DFT results

| Formula | Symmetry | Method | Remark | Result |
|---|---|---|---|---|
| ordered Ga<sub>0.5</sub>Al<sub>0.5</sub>P | Pmm2 | PBEsol | - | shear modulus (Hill average) 49.28 GPa; Young's modulus (Hill average) 124.1 GPa; Poisson's ratio (Hill average) 0.259; Vickers hardness (empirical estimate) 7.442 GPa; longitudinal speed of sound in a polycrystal 6.832 km/s |
| SnSi5 | Cmc21 | GFN1-xTB (tight binding) | - | shear modulus (Hill average) 29.35 GPa; Young's modulus (Hill average) 77.54 GPa; Poisson's ratio (Hill average) 0.321; Vickers hardness (empirical estimate) 4.432 GPa; longitudinal speed of sound in a polycrystal 6.211 km/s; transverse speed of sound in a polycrystal 3.188 km/s |
| CaTlO<sub>6</sub>Br | P312 | MACE-MPA-0 (machine-learned potential) | - | shear modulus (Hill average) 22.57 GPa; Young's modulus (Hill average) 59.91 GPa; elastic constant C11 151.7 GPa; elastic constant C12 93.26 GPa; elastic constant C13 31.48 GPa; elastic constant C33 43.57 GPa |
| La<sub>2</sub>GdAl<sub>3</sub>Te<sub>6</sub> | P1 | MACE-MPA-0 (machine-learned potential) | - | shear modulus (Hill average) 27.80 GPa; Young's modulus (Hill average) 69.48 GPa; highest zone-centre vibration of the computed cell 246.4 cm⁻¹; energy of mixing from LaAlTe2 and GdAlTe2 in the Pm structure 4.355 meV/atom; Poisson's ratio (Hill average) 0.250; longitudinal speed of sound in a polycrystal 3.692 km/s |
| LaTlS<sub>2</sub> | R-3m | PET-MAD-S 1.6 (machine-learned potential) | - | shear modulus (Hill average) 18.61 GPa; Young's modulus (Hill average) 48.44 GPa; elastic constant C11 74.51 GPa; elastic constant C12 30.55 GPa; elastic constant C13 28.54 GPa; elastic constant C33 50.17 GPa |
| NbWSi<sub>2</sub>C<sub>4</sub> | P3m1 | PET-OMAD-S (machine-learned potential) | - | shear modulus (Hill average) 37.92 GPa; Young's modulus (Hill average) 107.4 GPa; elastic constant C11 332.4 GPa; elastic constant C12 125.3 GPa; elastic constant C13 148.4 GPa; elastic constant C33 425.5 GPa |
| BaMgCu<sub>2</sub>P<sub>2</sub> | P-3m1 | HSE06 | - | shear modulus (Hill average) 40.60 GPa; Young's modulus (Hill average) 103.1 GPa; elastic constant C11 164.7 GPa; elastic constant C12 45.15 GPa; elastic constant C13 41.38 GPa; elastic constant C33 103.9 GPa |
| K2CsNbO4 | I-4 | MACE-MPA-0 (machine-learned potential) | - | shear modulus (Hill average) 8.02 GPa; Young's modulus (Hill average) 22.03 GPa; elastic constant C11 39.91 GPa; elastic constant C12 20.18 GPa; elastic constant C13 24.66 GPa; elastic constant C33 42.40 GPa |
| Ti<sub>3</sub>Cu<sub>2</sub> | I4/mmm | EAM (force field) | - | shear modulus (Hill average) 34.45 GPa; Young's modulus (Hill average) 93.33 GPa; elastic constant C11 116.2 GPa; elastic constant C12 99.40 GPa; elastic constant C13 101.2 GPa; elastic constant C33 129.6 GPa |
| RbVOCl<sub>4</sub> | C2 | SOGGA | - | shear modulus (Hill average) 4.76 GPa; Young's modulus (Hill average) 12.03 GPa; highest zone-centre vibration of the computed cell 1055 cm⁻¹; Poisson's ratio (Hill average) 0.265; longitudinal speed of sound in a polycrystal 2.298 km/s; transverse speed of sound in a polycrystal 1.300 km/s |
| ZrW<sub>2</sub>N<sub>3</sub> | R32 | PET-MAD-S 1.6 (machine-learned potential) | - | shear modulus (Hill average) 185.5 GPa; Young's modulus (Hill average) 461.9 GPa; elastic constant C11 540.6 GPa; elastic constant C12 174.6 GPa; elastic constant C13 163.7 GPa; elastic constant C33 639.4 GPa |
| Cu<sub>2</sub>HgSiSSe<sub>3</sub> | Cm | PET-OMat-S (machine-learned potential) | - | shear modulus (Hill average) 22.81 GPa; Young's modulus (Hill average) 60.80 GPa; Poisson's ratio (Hill average) 0.333; longitudinal speed of sound in a polycrystal 3.953 km/s; transverse speed of sound in a polycrystal 1.979 km/s; elastic Debye temperature 234.9 K |
| Pb<sub>6</sub>SnTe<sub>7</sub> | R-3m | PET-MAD-S 1.6 (machine-learned potential) | - | shear modulus (Hill average) 20.34 GPa; Young's modulus (Hill average) 51.86 GPa; elastic constant C11 64.99 GPa; elastic constant C12 18.41 GPa; elastic constant C13 31.71 GPa; elastic constant C33 52.03 GPa |
| Cd2Hg2STe3 | R3m | MACE-MPA-0 (machine-learned potential) | - | shear modulus (Hill average) 12.71 GPa; Young's modulus (Hill average) 34.06 GPa; elastic constant C11 57.47 GPa; elastic constant C12 28.30 GPa; elastic constant C13 21.67 GPa; elastic constant C33 61.14 GPa |
| Rb<sub>2</sub>Zn<sub>2</sub>AsSb | P-6m2 | PET-OMat-S (machine-learned potential) | - | shear modulus (Hill average) 18.22 GPa; Young's modulus (Hill average) 43.98 GPa; elastic constant C11 73.77 GPa; elastic constant C12 17.91 GPa; elastic constant C13 6.98 GPa; elastic constant C33 33.81 GPa |
| In3BiO7 | Cmcm | SevenNet-0 (machine-learned potential) | - | shear modulus (Hill average) 46.68 GPa; Young's modulus (Hill average) 127.0 GPa; highest zone-centre vibration of the computed cell 700.9 cm⁻¹; Poisson's ratio (Hill average) 0.360; longitudinal speed of sound in a polycrystal 5.346 km/s; transverse speed of sound in a polycrystal 2.497 km/s |
| MgGa<sub>2</sub>SnN<sub>4</sub> | Pmm2 | PET-MAD-S 1.6 (machine-learned potential) | - | shear modulus (Hill average) 82.44 GPa; Young's modulus (Hill average) 209.0 GPa; Poisson's ratio (Hill average) 0.268; longitudinal speed of sound in a polycrystal 6.854 km/s; transverse speed of sound in a polycrystal 3.860 km/s; elastic Debye temperature 548.0 K |
| SrS<sub>3</sub> | P-42<sub>1</sub>m | PET-OMAD-S (machine-learned potential) | - | shear modulus (Hill average) 27.30 GPa; Young's modulus (Hill average) 68.23 GPa; elastic constant C11 75.09 GPa; elastic constant C12 46.40 GPa; elastic constant C13 21.99 GPa; elastic constant C33 79.66 GPa |
| Nb<sub>3</sub>CN<sub>2</sub> | Amm2 | MACE-MPA-0 (machine-learned potential) | - | shear modulus (Hill average) 85.16 GPa; Young's modulus (Hill average) 231.4 GPa; Poisson's ratio (Hill average) 0.358; longitudinal speed of sound in a polycrystal 7.193 km/s; transverse speed of sound in a polycrystal 3.378 km/s; elastic Debye temperature 497.0 K |
| ordered HgSe<sub>0.25</sub>Te<sub>0.75</sub> | Pmm2 | Stillinger-Weber (force field) | - | shear modulus (Hill average) 15.11 GPa; Young's modulus (Hill average) 40.69 GPa; Poisson's ratio (Hill average) 0.346; longitudinal speed of sound in a polycrystal 2.811 km/s; transverse speed of sound in a polycrystal 1.362 km/s; elastic Debye temperature 143.2 K |
| Sc3GaAlN5 | I4mm | PET-MAD-S 1.6 (machine-learned potential) | - | shear modulus (Hill average) 161.1 GPa; Young's modulus (Hill average) 382.8 GPa; elastic constant C11 444.7 GPa; elastic constant C12 47.45 GPa; elastic constant C13 123.2 GPa; elastic constant C33 362.3 GPa |
| LaBiAl<sub>2</sub>O<sub>6</sub> | Imm2 | PBEsol | - | shear modulus (Hill average) 108.5 GPa; Young's modulus (Hill average) 271.7 GPa; Poisson's ratio (Hill average) 0.252; longitudinal speed of sound in a polycrystal 6.540 km/s; transverse speed of sound in a polycrystal 3.766 km/s; elastic Debye temperature 563.2 K |
| SrAu<sub>2</sub>AgGe | Imm2 | PET-MAD-S 1.6 (machine-learned potential) | - | shear modulus (Hill average) 16.92 GPa; Young's modulus (Hill average) 47.17 GPa; Poisson's ratio (Hill average) 0.394; longitudinal speed of sound in a polycrystal 3.123 km/s; transverse speed of sound in a polycrystal 1.307 km/s; elastic Debye temperature 156.6 K |
| La<sub>2</sub>Au<sub>3</sub>Si | Pmm2 | PET-OMAD-S (machine-learned potential) | doubtful: it relaxed to a cell whose proportions differ from the given one's by over 8% | shear modulus (Hill average) 26.61 GPa; Young's modulus (Hill average) 72.07 GPa; Poisson's ratio (Hill average) 0.354; longitudinal speed of sound in a polycrystal 3.287 km/s; transverse speed of sound in a polycrystal 1.562 km/s; elastic Debye temperature 184.6 K |
| B20 RhSi | P213 | r2SCAN | - | shear modulus (Hill average) 95.12 GPa; Young's modulus (Hill average) 252.8 GPa; elastic constant C11 359.6 GPa; elastic constant C12 189.0 GPa; elastic constant C44 102.3 GPa; Poisson's ratio (Hill average) 0.329 |
| K<sub>2</sub>Ca<sub>2</sub>BiAs | P4mm | PBEsol | - | shear modulus (Hill average) 10.14 GPa; Young's modulus (Hill average) 26.04 GPa; elastic constant C11 41.37 GPa; elastic constant C12 3.77 GPa; elastic constant C13 14.47 GPa |
| CuAl3P2Se2 | P-4m2 | PET-OMat-S+D3(BJ) (machine-learned potential) | - | shear modulus (Hill average) 36.90 GPa; Young's modulus (Hill average) 95.94 GPa; elastic constant C11 140.7 GPa; elastic constant C12 37.25 GPa; elastic constant C13 63.02 GPa; elastic constant C33 111.5 GPa |
| In<sub>2</sub>PtAg | P4/mmm | PET-MAD-S 1.6 (machine-learned potential) | doubtful: it relaxed to a cell whose proportions differ from the given one's by over 8% | shear modulus (Hill average) 11.17 GPa; Young's modulus (Hill average) 32.28 GPa; elastic constant C11 102.9 GPa; elastic constant C12 99.80 GPa; elastic constant C13 90.59 GPa; elastic constant C33 104.8 GPa |
| Cs4BaSr3Bi4 | I-42m | PBEsol | - | shear modulus (Hill average) 6.32 GPa; Young's modulus (Hill average) 16.44 GPa; highest zone-centre vibration of the computed cell 131.9 cm⁻¹; energy of mixing from CsSrBi and CsBaBi in the P4/nmm structure 2.826 meV/atom; Poisson's ratio (Hill average) 0.301; longitudinal speed of sound in a polycrystal 2.119 km/s |
| Rb<sub>2</sub>H<sub>2</sub>S | I4/mmm | PET-OMAD-S (machine-learned potential) | - | shear modulus (Hill average) 15.00 GPa; Young's modulus (Hill average) 35.42 GPa; elastic constant C11 41.21 GPa; elastic constant C12 16.72 GPa; elastic constant C13 2.30 GPa; elastic constant C33 42.63 GPa |
| HfNbN<sub>2</sub> | P-3m1 | SevenNet-0 (machine-learned potential) | - | shear modulus (Hill average) 103.1 GPa; Young's modulus (Hill average) 277.4 GPa; elastic constant C11 400.8 GPa; elastic constant C12 240.0 GPa; elastic constant C13 226.3 GPa; elastic constant C33 512.0 GPa |
| CaLaCdCu | F-43m | PET-OMAD-S (machine-learned potential) | - | shear modulus (Hill average) 19.56 GPa; Young's modulus (Hill average) 51.77 GPa; elastic constant C11 66.89 GPa; elastic constant C12 39.71 GPa; elastic constant C44 24.98 GPa; Poisson's ratio (Hill average) 0.323 |